Simulation summary

Formula & System & Method & Remark & Result \\
\hline
clean copper (111) surface & reaction TiI4 → TiI3* + I* at a full inhibitor layer of aniline (bound by aniline → C6H6N* + ½ H2; 5.4 per nm²), 1.48 nm² surface unit cell, gas-phase pressure of 10 Pa & transition-state theory on optB88-vdW//r2SCAN+rVV10 & not checked against measurements; from a constrained structure, not a true saddle; its electronic state is in doubt; with estimated vibrations & Arrhenius activation energy for reaction from the adsorbed state (400 °C) 4.23 eV; log10 of the rate constant from the adsorbed state in s⁻¹ at 400 °C -18.5; log10 of the reaction probability at 400 °C -32.3 \\
amorphous SiO2 with 4.1 OH per nm² & reaction Co(CO)3(NO) → Co(CO)2(NO)* + CO, 1.45 nm² cell, gas at 10 Pa & transition-state theory on HSE06-D3(BJ)//r2SCAN+rVV10 & r2SCAN+rVV10 missed its lab check on sticking probabilities; its electronic state is in doubt; one patch of a glass that a learned potential made; the slab has a lower form & Arrhenius activation energy for reaction from the adsorbed state (250 °C) 1.35 eV; log10 of the rate constant from the adsorbed state in s⁻¹ at 250 °C 1.4; log k$_b$ (base 10, backward reaction, s⁻¹) at 250 °C 10.7; log10 of the reaction probability at 250 °C -10.0 \\
HfO$_2$ (amorphous, bare surface) & reaction [C6H5N]H* + HfCl4 → [C6H5N]HfCl3* + HCl at a full inhibitor layer of aniline (bound by aniline → C6H6N* + H*; 1.7 per nm²), less one molecule per cell,, 1.19 nm² surface unit cell, gas-phase pressure of 10 Pa & transition-state theory on r2SCAN+rVV10 & not checked against measurements; from a constrained structure, not a true saddle; one patch of a glass that a learned potential made; the reference layer relaxed to a lower form; the true top may be higher; with estimated vibrations & Arrhenius activation energy for reaction from the adsorbed state (250 °C) 1.87 eV; lg(A/s⁻¹) for the forward reaction of the adsorbed reactant, T = 250 °C 13.1; log10 of the rate constant from the adsorbed state in s⁻¹ at 250 °C -4.9; log10 of the reaction probability at 250 °C 0.0 \\
clean TiN(100) surface & reaction [C4H7O2]* + Ru(EtCp)2 → EtCp* + [C4H7O2]Ru(EtCp)* (Ru(EtCp)2 = bis(ethylcyclopentadienyl)ruthenium) at a full inhibitor layer of butanoic acid (bound by nPrCOOH → C4H7O2* + ½ H2; 5.6 per nm²), less one molecule per cell,, 1.78 nm² surface unit cell, gas-phase pressure of 10 Pa & transition-state theory on r2SCAN+rVV10 & not checked against measurements; a lower path may exist; from a constrained structure, not a true saddle; with estimated vibrations & Arrhenius activation energy for reaction from the adsorbed state (250 °C) 5.58 eV; lg(A/s⁻¹) for the forward reaction of the adsorbed reactant, T = 250 °C 13.5; log10 of the rate constant from the adsorbed state in s⁻¹ at 250 °C -40.3; log10 of the reaction probability at 250 °C -52.4 \\
clean tungsten (110) surface & reaction [C4H10Si]H* + HfCl4 → [C4H10Si]HfCl3* + HCl at a full inhibitor layer of butylsilane (bound by SiH3(nBu) → SiC4H11* + ½ H2; 4.7 per nm²), less one molecule per cell,, 1.48 nm² surface unit cell, gas-phase pressure of 10 Pa & transition-state theory on rev-vdW-DF2//r2SCAN+rVV10 & not checked against measurements; from a constrained structure, not a true saddle; the reference layer relaxed to a lower form; the top may be a constrained point on the way into the layer; with estimated vibrations & Arrhenius activation energy for reaction from the adsorbed state (250 °C) 0.52 eV; log10 of the rate constant from the adsorbed state in s⁻¹ at 250 °C 6.6; log10 of the reaction probability at 250 °C -5.5 \\
(2×2) oxygen-covered Ru(0001) surface (¼ ML in threefold hcp sites) & reaction Ru(tmm)(CO)3 → Ru(tmm)(CO)2* + CO* (Ru(tmm)(CO)3 = tricarbonyl(trimethylenemethane)ruthenium) at a full inhibitor layer of aniline (bound by aniline → C6H6N* + ½ H2; 4.0 per nm²), less one molecule per cell,, 1.76 nm² surface unit cell, gas-phase pressure of 10 Pa & transition-state theory on r2SCAN+rVV10 & not checked against measurements; a higher saddle may lie on the way; from a constrained structure, not a true saddle; the top may be a constrained point on the way into the layer; with estimated vibrations & Arrhenius activation energy for reaction from the adsorbed state (250 °C) 0.21 eV; lg(A/s⁻¹) for the forward reaction of the adsorbed reactant, T = 250 °C 9.9; log10 of the rate constant from the adsorbed state in s⁻¹ at 250 °C 7.9; log k$_b$ (base 10, backward reaction, s⁻¹) at 250 °C 7.9; log10(forward TOF / s⁻¹) at 250 °C, without the back reaction 3.3 \\
amorphous Al2O3 with 7.2 OH per nm², carrying the product of O-H* + RuCpEt(CO)2 → O-RuEt(CO)2* + CpH & reaction RuEt(CO)2* + H2 → RuH(CO)2* + C2H6, 1.11 nm² cell, gas at 10 Pa & transition-state theory on optB88-vdW//r2SCAN+rVV10 & not checked against measurements; a higher saddle may lie on the way; one patch of a glass that a learned potential made; the precursor's own reaction is doubtful; the slab has a lower form & Arrhenius activation energy for reaction from the adsorbed state (250 °C) 0.70 eV; log10 of the rate constant from the adsorbed state in s⁻¹ at 250 °C 3.1; log k$_b$ (base 10, backward reaction, s⁻¹) at 250 °C 2.8; log10 of the reaction probability at 250 °C -9.5 \\
clean platinum (111) surface & reaction Ru(tmm)(CO)3 → Ru(tmm)(CO)2* + CO* (Ru(tmm)(CO)3 = tricarbonyl(trimethylenemethane)ruthenium) at a full inhibitor layer of pyridine (bound by pyridine → C5H4N* + ½ H2; 4.2 per nm²), less one molecule per cell,, 1.67 nm² surface unit cell, gas-phase pressure of 10 Pa & transition-state theory on r2SCAN+rVV10 & not checked against measurements; from a constrained structure, not a true saddle; the inhibitors move aside, over an unknown barrier; the top may be a constrained point on the way into the layer; with estimated vibrations & Arrhenius activation energy for reaction from the adsorbed state (250 °C) 0.38 eV; lg(A/s⁻¹) for the forward reaction of the adsorbed reactant, T = 250 °C 12.1; log10 of the rate constant from the adsorbed state in s⁻¹ at 250 °C 8.4; log k$_b$ (base 10, backward reaction, s⁻¹) at 250 °C -0.1; log10(forward TOF / s⁻¹) at 250 °C, without the back reaction -0.2 \\